B8 manganous oxide
functional: r2SCAN
maximum on-site magnetic moment: 4.13 Bohr magnetons
magnetic polarization J: 0.00 T
energy by which FM order is favored over the best competing order: -204 meV per magnetic atom
lab value: MnO (Fm-3m): ordered moment = 5 μB (for Mn, neutron diffraction)

monoclinic Bi₂ZnMgBa (P2/m)
functional: r2SCAN
magnetization M: 0.00 μB per atom